Calculated properties

Formula	Space group	System	Method	Remark	Result
HfZrO₄ (HZO)	P2₁	Pdᵢ, alloy with an ordered atomic arrangement	HSE06	a lower state may be missing; less sure for a partly filled d or f shell; the host's gap may be too narrow; this method missed its lab check	transition level above valence band (+4/+2) 1.18 eV; transition level below conduction band (+4/+2) 4.55 eV; transition level above valence band (+2/+1) 2.52 eV; transition level below conduction band (+2/+1) 3.22 eV; transition level above valence band (+1/0) 2.94 eV; transition level below conduction band (+1/0) 2.80 eV
α-gallium(III) oxide	R3̄c	Be_{Ga}	DD-RSH-CAM	a charge may not be stable; the carriers may be the host's own; the host's gap may be too wide; this method missed its lab check	transition level above valence band (+3/+2) 1.70 eV; transition level below conduction band (+3/+2) 4.20 eV
diamond cubic Si	Fd-3m	Pt on Si's site next to interstitial H, in its lowest form at each charge	r2SCAN	the spin is unsure	transition level above valence band (0/-1) 0.55 eV; pressure coefficient of the transition level's height above the valence band (0/-1) -3 meV/GPa; pressure coefficient of the transition level's depth below the conduction band (0/-1) -14 meV/GPa
alpha-quartz silicon dioxide	P3₂21	nearest-neighbor C_{O}–As_{Si} pair, overall spin moment 0 μB when the defect charge is -1, 1 μB when it is -2, metastable arrangement when it is -1	HSE06	it has rearranged away from the named sites; one charge is never the lowest (negative U); the pair isn't bound at some charges	transition level above valence band (-1/-2) 6.98 eV; transition level below conduction band (-1/-2) 0.85 eV